{"formula": "Cr3Co", "sg": "Immm", "xc": "MACE-MPA-0 (machine-learned potential)", "mean atomic volume [Å^3/atom]": 11.4}